crystal & symmetry & case & method & average volume per atom [Å³/atom] \\
\hline
ZrMoTi$_{2}$Si$_{4}$ & No. 6 & - & r2SCAN meta-GGA & 15.3 \\
AlNbO$_{4}$ & No. 65 & +1% biaxial strain in the (100) plane & MACE-MPA-0+D3(BJ) (machine-learned potential) & 10.7 \\